Calculated properties

GGA-PBEsol predicts that Ba2YTaF12 [C222] has a theoretical density of 5.230 g/cm3, an average distance from each atom to its closest neighbor of 2.135 angstrom, a cell length a of 7.715 angstrom, a b lattice parameter of 11.37 angstrom, a lattice constant c of 5.591 angstrom and a Ba-site bond length averaged over the 10 nearest neighbours of 2.774 angstrom.

As measured, unstrained PbSe (Fm-3m) has a density of 8.15 g/cm³ (300 K). GGA-PBEsol gives B1 PbSe (+1.6% (110) biaxial strain) a theoretical density of 8.213 g/cm3, an average distance from each atom to its closest neighbor of 3.056 angstrom, a shortest Se–X distance (X in the first shell) of 3.056 angstrom, a maximum distance from Se to its first-shell neighbors of 3.098 angstrom and a strain along the (110) plane normal of -1.167 %.

Experimentally, Co (Fm-3m) has a density of 8.793 g/cm³ (fcc, 298 K, X-ray) and a = 3.552 Å (β, fcc, 298 K). GGA-PBE predicts that Co [#225] has a theoretical density of 8.999 g/cm3, an average distance from each atom to its closest neighbor of 2.487 angstrom, a cell length a of 3.517 angstrom and a Co-site bond length averaged over the 12 nearest neighbours of 2.487 angstrom.

GGA-PBEsol predicts that Cd2MgS3 [#44] has a theoretical density of 3.983 g/cm3, an average distance from each atom to its closest neighbor of 2.470 angstrom, a cell length a of 4.090 angstrom, a b lattice parameter of 12.24 angstrom, a lattice constant c of 5.753 angstrom and a S-site bond length averaged over the 4 nearest neighbours of 2.499 angstrom.

GGA-PBEsol predicts that NbCuO2S [#9] has a theoretical density of 5.566 g/cm3, an average distance from each atom to its closest neighbor of 1.995 angstrom, a cell length a of 9.407 angstrom, a b lattice parameter of 5.411 angstrom, a lattice constant c of 6.670 angstrom and a ∠(a, c) of the conventional cell of 129.2 deg.

GGA-PBEsol gives HgLi3 [#225] (+0.8% (110) biaxial strain) a theoretical density of 5.329 g/cm3, an average distance from each atom to its closest neighbor of 2.805 angstrom, a shortest Hg–X distance (X in the first shell) of 2.807 angstrom, a maximum distance from Hg to its first-shell neighbors of 2.832 angstrom and a strain along the (110) plane normal of -0.648 %.

GGA-PBE predicts that V2SiN [P4/mmm] (remark: not the ground state) has a theoretical density of 5.036 g/cm3, an average distance from each atom to its closest neighbor of 2.266 angstrom, a cell length a of 3.204 angstrom, a lattice constant c of 4.623 angstrom and a V-site bond length averaged over the 6 nearest neighbours of 2.281 angstrom.

Experimentally, CdRbF3 (Pm-3m) has a density of 4.971 g/cm³ (perovskite (cubic), 298 K, X-ray) and a = 4.398 Å (cubic perovskite, x-ray diffraction). GGA-PBEsol predicts that cubic CdRbF3 [#221] has a theoretical density of 4.932 g/cm3, an average distance from each atom to its closest neighbor of 2.388 angstrom, a cell length a of 4.411 angstrom and a Cd-site bond length averaged over the 6 nearest neighbours of 2.205 angstrom.